Simulation summary

With hybrid DFT (HSE06), we obtain for V_C near the SiO2/4H-SiC(1-100) interface (distance to interface 2: 1.2 Å, within 4H-SiC, site coordination: 4 Si) (remark: one site in one model; the carrier is trapped on other atoms nearby; involves a charge that breaks a bond of the interface's own; this method missed its lab check) an effective electron correlation energy, U_eff, of the defect in charge state -1 of -0.32 eV.